Simulation summary

| Compound | Symmetry | Functional | Shear modulus [GPa] | Young modulus [GPa] |
|---|---|---|---|---|
| Na₂CuF₄ | P2₁/c | r2SCAN+U+rVV10 | 29 | 75 |
| Y3TaO7 | C2221 | r2SCAN | 87 | 218 |
| CoNi3Si4 | P21/m | r2SCAN | 90 | 233 |
| AuAl₁₆Ti₇O₄₀ | Fmm2 | r2SCAN | 101 | 259 |